Computed values

Calculations on a substitutional Co impurity at the Si site in zinc blende carborundum (3C polytype, charge -1, spin 2, about D2d symmetry, nucleus: Si with 4 C at 1.88 to 1.89 Å, 6.16 Å from the atom with the most spin, mean of 4 alike) with HSE06 (remark: the isotropic part lacks core polarization) yield a weakest principal silicon-29 hyperfine coupling of -0.27 MHz, a ²⁹Si principal hyperfine coupling constant (intermediate in magnitude) of -0.30 MHz and a silicon-29 hyperfine interaction along the principal axis of strongest coupling of -0.71 MHz.
Calculations on a substitutional Hg impurity at the Si site in zinc blende Si0.5Ge0.5 (an ordered alloy, charge -1, spin 1/2, about Cs symmetry, nucleus: Si with 4 Ge at 2.40 Å, 5.97 Å from the atom with the most spin, mean of 2 alike) with HSE06 (remark: sensitive to the k-mesh; the isotropic part lacks core polarization) yield a weakest principal silicon-29 hyperfine coupling of -6.03 MHz, a ²⁹Si principal hyperfine coupling constant (intermediate in magnitude) of -6.36 MHz and a silicon-29 hyperfine interaction along the principal axis of strongest coupling of -12.7 MHz.